DFT results

| Crystal | System | Theory | Length of the new Ge-Cl bond in the product [Å] |
|---|---|---|---|
| Ge(100)-(2×1), with one H on each dimer atom | reaction Ge-H* + TiCl4 → Ge-Cl* + TiHCl3 (ligand's swap with surface hydrogen), 1.28 nm² cell | r2SCAN+rVV10 | 2.19 |